{"compound": "Zr2Pt2GaSb", "space_group": "I-42d", "system": "Sb vacancy, in the growth that favours it most", "method": "r2SCAN with HSE06 band edges", "remark": "further charges may be stable", "formation energy at the VBM for charge state 0 [eV]": 3.21, "formation energy at the VBM for charge state -1 [eV]": 4.02, "formation energy at the VBM for charge state -2 [eV]": 5.04, "formation energy at the VBM for charge state -3 [eV]": 6.30}
{"compound": "RhPSe", "space_group": "P2_13, #198", "system": "F replacing Se, in the growth that favours it most", "method": "r2SCAN with HSE06 band edges", "remark": "further charges may be stable", "formation energy with the Fermi level at midgap [eV]": 2.00}
{"compound": "brannerite-type ZnV2O6", "space_group": "C2/m, #12", "system": "Cl replacing O, site 4i at 0.35 0 0.89", "method": "HSE06 hybrid DFT", "donor level (+/0) above Ev [eV]": 2.11, "donor level (+/0) below Ec [eV]": 1.88}
{"compound": "chalcopyrite CuAlS2", "space_group": "I-42d, #122", "system": "Mg replacing Cu", "method": "r2SCAN with HSE06 band edges", "ZPL position for hole capture by a center of charge -1 [eV]": 2.27, "lattice reorganization energy λ (h⁺ capture, initial q = -1) [eV]": 0.64, "average vibrational quantum for hole capture by a center of charge -1 [meV]": 35, "lower limit on the Huang–Rhys factor for hole capture by a center of charge -1": 18.1, "classical activation barrier to radiationless hole capture at a centre of charge -1 [eV]": 1.04, "emission peak energy for radiative hole capture in charge state -1 [eV]": 1.63}